First-principles data

formula; space group; functional; ⟨dNN⟩ (Cs site, 14-fold coordination) [Å]
Cs2SnCd2Te4; C2/m; r2SCAN meta-GGA; 4.239